DFT results

orthorhombic NbO<sub>2</sub>I (space group Pnma, orthorhombic) by r2SCAN+D3(BJ) → calculated band gap 1.11 eV
MgGaAlO4 (space group Cm), Pb substituting for Al (6-fold site), 1 in 8 by PBEsol → net spin moment of the cell 0.926 μB, largest spin moment on one atom 0.163 μB
orthorhombic barium silver gallium germanide Ba<sub>2</sub>AgGa<sub>4</sub>Ge<sub>3</sub> (space group C222, orthorhombic) by HSE06 → density of states within about 0.4 eV of the Fermi level 0.285 states/eV per atom
trigonal hafnium tantalum niobium nitride HfTa<sub>3</sub>Nb<sub>2</sub>N<sub>6</sub> (space group P3m1, trigonal), neutral N<sub>i</sub> center, 48-atom cell by PBEsol → density of states within about 0.4 eV of the Fermi level 0.228 states/eV per atom